## BClBrI (P21/m)
r2SCAN+D3(BJ) results
electron band mass: 2.08 m_0

## trigonal ZnCoCa2O2S2 (P3m1, no. 156)
B3PW91 results
net magnetic moment μ: 0.38 μB per atom

## tetragonal Sn2MgO3 (P4mm, no. 99)
rev-vdW-DF2 results
E_f: -1.77 eV atom⁻¹

## K2CaPbCl6 (Fm-3m)
DFT-LDA results
electron band mass: 0.68 m_0

## CaMgSb (I4/mmm)
BEEF-vdW results
mean atomic volume: 27.4 A^3/atom

## rhombohedral CdNaI3 (R-3, no. 148)
RS-DDH results
calculated Eg: 3.77 eV

## orthorhombic HfBa2OS3 (Immm, no. 71), +0.5% isotropic strain within the (001) plane
r2SCAN meta-GGA results
energy relative to the unstrained structure: 0.641 meV/atom
average in-plane stress (tensile positive): 0.976 GPa

## trigonal Sr3N2 (P-3m1, no. 164)
SOGGA results
density of states within about 0.2 eV of the Fermi energy: 0.831 states/eV per atom

## orthorhombic Al10Cu2Au3Pt (Amm2, no. 38)
r2SCAN meta-GGA results
E_f: -0.21 eV atom⁻¹

## In2Ga2B4AsP7 (P1), P1 order with 17% unlike pairs
r2SCAN meta-GGA results
remark: doubtful: a label or description may not fit the structure that was computed
E_f: -0.19 eV atom⁻¹

## trigonal Ga7InSe7S (P3m1, no. 156), at 4.5 GPa
rev-vdW-DF2 results
mean atomic volume: 22.6 A^3/atom

## monoclinic TiRuBi2O6 (C2/m, no. 12), at 8 GPa
PET-OMat-S (machine-learned potential) results
mean atomic volume: 12.2 A^3/atom